compound & space group & system & theory & remark & result \\
\hline
Ni$_4$Sr$_2$GeSi & P$\bar{3}$m1 & (10$\bar{1}$0) face, 10.5 Å thick layer & DFT-HSE06 & doubtful & density of states within about 0.2 eV of the Fermi energy 0.392 states/eV per atom \\
Al$_2$WTi$_4$C$_3$ & R3m & neutral vacant Ti site (site 4 of 4), 40-atom supercell & r2SCAN+SOC & - & density of states within about 0.4 eV of the Fermi energy 0.366 states/eV per atom \\
Cu$_4$Co$_3$ & I4mm & (100) face, 5.0 Å thick layer & DFT-r2SCAN & doubtful: the cells may differ in a second way, such as a distortion that only some of them made, so their differences needn't come from the stated change & average distance from each atom to its closest neighbor 2.395 angstrom; distance between the top and bottom atomic planes of the slab 4.492 angstrom; shortest interatomic distance 2.223 angstrom \\
1T-VSe$_2$ & - & Ta substitutional on vanadium, 1-in-9 replacement & rVV10 & - & a 3.447 angstrom; cell length c 6.179 angstrom; avg. dopant–NN distance (6 neighbors) 2.591 angstrom; change in average atomic volume 1.717 % \\
RhFe$_2$Zr$_3$ & - & thin film exposing the (110) face, film thickness ~9 Å, {110}-oriented with respect to the parent cubic axes, Ru in place of the outermost Fe & DFT-HSE06 & doubtful & workfunction 4.32 eV \\
Pt$_2$Ru & I4/mmm & neutral interstitial H atom, 27-atom supercell & DFT-r2SCAN & - & density of states within about 0.4 eV of the Fermi energy 1.258 states/eV per atom \\
Al2SiO5 & Pnnm & Cr substituting for Si, 1 in 4 & PBEsol+U & - & total magnetic moment per cell 1.999 μB; largest local spin magnetic moment μ$_{spin}$ 2.063 μB \\
Zn$_4$HgMgS$_6$ & P3m1 & neutral Mg-on-Zn antisite defect (site 1 of 4), 36-atom supercell & DFT-HSE06 & - & theoretical largest energy gap near the Fermi level 2.097 eV; theoretical ε(lowest unoccupied) − ε(highest occupied) 2.097 eV \\
PbLaO & P4/nmm & - & DFT-PBEsol & doubtful & density of states within about 0.4 eV of the Fermi energy 0.275 states/eV per atom \\
Sn$_3$Cu$_2$ & P6$_3$/mmc & - & MACE-MPA-0 (machine-learned potential) & - & volume per atom 21.5 Å^3/atom \\
Ca2Pd2Ge & C2/c & (010) surface, 11.2 Å film & rev-vdW-DF2 & - & density of states within about 0.2 eV of the Fermi energy 0.517 states/eV per atom \\
V$_2$Cu$_2$O$_7$ & Fdd2 & (010) face, 15.2 Å thick layer & r2SCAN+D3(BJ) & not the ground state & electron affinity χ 6.24 eV \\